Calculations on CHCO* → CHC* + O* on Ir(111) with RPBE//rev-vdW-DF2 yield an energy barrier for the surface reaction from the adsorbed initial state of 2.25 eV. With PBE0-D3(BJ)//ωB97X-D3(BJ), we obtain for the gas-phase reaction Hf(CH3O)3Cp + C6H5OH → Hf(OC6H5)(CH3O)2Cp + CH3OH (second reactant: a molecular model of a phenolic hydroxyl; surface modeled: an oxidised carbon mask, or a resist) (remark: not checked against measurements) an enthalpy change from reactants to products at 298 K of -12.4 kJ mol⁻¹. With PBE0-D3(BJ)/SMD//B3LYP-D4, we obtain for the aqueous reaction H2O + InCl2(AsH2)(H2O) → AsH3 + InCl2(OH)(H2O) (undissociated molecules at 1 mol/L in pure water, no explicit solvent) (remark: checked against only a few measurements) a ΔG of reaction (25 °C) of 61.7 kJ mol⁻¹. Calculations on a single Mo adatom on the W(110) surface alloy with 25 at.% Ga in the outermost layer with PBEsol (remark: not checked against measurements; the added element's arrangement is assumed) yield a minimum activation energy for surface diffusion by hopping of 1.453 eV. Calculations on the band of the Si-O stretch of OH bonded to Si (mixed with the motion of the slab's own bonds; bend of OH bonded to Si; one mode per cell) at the reacting site before the step O-HfCl3* + H2S → O-HfCl2(SH)* + HCl (earlier: HfCl4 binds at O-H and loses Cl as HCl) on α-cristobalite SiO2(101) with 4.9 single silanols per nm² (1.6 nm² cell) with r2SCAN+rVV10 yield a bond length averaged over the stretching bonds of 1.619 Å, a k∥ (Cartesian, interatomic, along the bond) of 27.7 eV/Å² and a relative contribution of the named vibration to the band of 47 %. With r²SCAN, we obtain for an O atom (bonded to 1 In and 3 Zn; 3.62 Å from the defect) at an O vacancy holding one H (charge +1; as H on metal; the missing O was bonded to 2 In and 1 Ga; nearest metals Ga at 1.8 Å, In at 2.3 Å, In at 2.4 Å, Ga at 3.3 Å and Zn at 3.4 Å) in low-density amorphous InGaZnO₄ (4.75 g/cm³) (remark: not checked against measurements; a learned potential made the glass; without the cell's charged background, about 0.2 eV higher per unit of positive charge; with the core hole its sign may differ) an initial-state oxygen 1s core-electron binding energy minus its mean value in the film without defects of -0.12 eV and an initial-state O 1s core-level binding energy shift relative to the same atom in the defect-free structure of 0.07 eV. Calculations on a pair of neutral Cu and Hf atoms in vacuum (lowest electronic state found, relative to the separated-atom limit) with scalar-relativistic CCSD(T) (remark: not checked against measurements) yield an interaction energy at a separation of 0.35 Å of 7439.4 eV, an interaction energy at a separation of 0.8 Å of 401.5 eV and an interaction energy at a separation of 0.9 Å of 233.8 eV. With r²SCAN, we obtain for aluminum at the coincidence-lattice interface of molybdenum (110) with the tantalum-terminated (0001) face of WC-type TaN (solute coverage 1 atom per 1.05 nm², 15:14 coincidence cell, 0.4° rotation, TaN strained 1.4% and -0.7%) (remark: not checked against measurements; an idealized interface, with no sites tried inside the TaN; the host has moments that may be an artifact) a fracture-surface segregation energy of a solute from a substitutional site in bulk Mo to the TaN fracture surface, negative if bound of 0.14 eV. Calculations on the 24 Zn atoms in amorphous mixed oxide of indium, gallium and zinc in the atomic proportions 1:3:2 (quenched structure 7, no defects) with LAK on r2SCAN geometries (remark: such values missed their lab check; a learned potential made the glass) yield an average magnitude of the ⁶⁷Zn quadrupole coupling constant C_Q over all Zn atoms of 24.1 MHz, a mean absolute ⁶⁷Zn quadrupolar coupling constant C_Q over the 21 sites coordinated by 4 O atoms of 25.1 MHz and a mean absolute ⁶⁷Zn quadrupolar coupling constant C_Q over the 3 sites coordinated by 5 O atoms of 16.9 MHz. With PBEsol on r2SCAN+rVV10 geometries, we obtain for a short-circuited Re(0001)/ZrO₂(001)/Re(0001) capacitor with a polar Pca2_1 film (thickness 8 cation layers, hcp-Re strained to the film's in-plane lattice, single domain, abrupt interfaces, cubic fluorite as the polarization reference) (remark: the same calculation in HSE06 missed its lab check; the electrode is strained by up to 6.0%) a conduction-band offset from the electrode Fermi level (P away from the interface) of 1.29 eV, an EC − EF at the interface that the polarisation points towards of 1.82 eV, a Φp (P pointing away from the interface) of 2.58 eV and a φBp at the interface where P points from the film into the electrode of 2.06 eV. With HISS, we obtain for V_O in amorphous Ga-Zn-O (Ga:Zn = 5:1 at. ratio) (mean across sites) (remark: a learned potential made the glass; leaves out levels buried in the valence band, so may be too shallow) an ε_def − E_CBM (occupied Kohn-Sham level), q = 0 of -3.09 eV. With LDA, we obtain for wurtzite AlN with Gd on 16.7% of the cation sites ((0001) film at -1% biaxial strain, one quasi-random Al40Gd8N48 cell, uniform polarization reversal through the layered hexagonal structure) (remark: not checked against measurements) a polarization switching barrier of 468.0 meV per formula unit and an energy of the polarization-reversed state with respect to the starting state, for a fixed dopant arrangement of 7.8 meV per formula unit. Calculations on Sb on Te's site at the perfect screw dislocation in CdTe (space group F-43m) (Burgers vector 1/2⟨110⟩, line along ⟨110⟩, core structure: shuffle set, in the middle of a six-membered ring, one defect per 18.5 Å of line) with r²SCAN yield a distance between antimony and its closest atom in the bulk, charge -1 of 2.73 Å and a Löwdin partial charge of Sb in the bulk for the -1 charge state of -1.31 e. Calculations on the point defect Crᵢ in corundum-type Ga₂O₃ with DD-RSH-CAM (remark: this charge state isn't settled) yield a nearest-neighbour Cr–O distance, charge state +6 of 1.86 Å, a nearest-neighbour Cr–O distance, charge state +4 of 1.76 Å, a nearest-neighbour Cr–O distance, charge state +3 of 1.95 Å and a nearest-neighbour Cr–O distance, charge state +2 of 2.02 Å. With PBEsol ΔSCF on HSE06 geometries, we obtain for an N atom (bonded to 4 Ga at 1.94 to 2.05 Å; 2.0 Å from the defect's centre; 1.2 Å into the GaN from the interface at the Ga face (0001) of GaN) at a Ga dangling bond (backed by three N) (charge 0; spin moment 1 μB; 0.6 Å into the GaN from the interface at the Ga face (0001) of GaN) in a stack of SiO₂ on polar GaN surfaces (remark: atoms' shifts narrowly missed their lab check; one small model of the interface) a N 1s chemical shift due to initial-state effects, relative to the same atom in the defect-free system of 0.12 eV and a core-hole screening contribution to the N 1s shift with respect to the same atom in the absence of the defect of -0.16 eV. Calculations on a Mo atom (in Cl3Mo; bonded to 3 Cl, and to 3 Mo of the surface) of the adsorbed product of the step MoCl4* → MoCl3* + Cl* (earlier: MoCl5 dissociates at its bond to Cl) on bare Mo(110) (coverage 0.89 per nm²) with r2SCAN ΔSCF on r2SCAN+rVV10 geometries (remark: not checked against measurements; the product may have lower forms; less sure for a transition metal in a compound) yield a Mo 3d5/2 binding energy plus the adsorbate-free surface's work function minus the 3d5/2 binding energy of Mo bonded to 6 C in gaseous molybdenum hexacarbonyl of -2.59 eV, an initial-state part of the Mo 3d5/2 shift (relative to Mo bonded to 6 C in gaseous hexacarbonylmolybdenum, after adding the adsorbate-free surface's work function) of 0.55 eV and a final-state (screening) part of the Mo 3d5/2 shift (relative to Mo bonded to 6 C in gaseous hexacarbonylmolybdenum, after adding the adsorbate-free surface's work function) of -3.14 eV.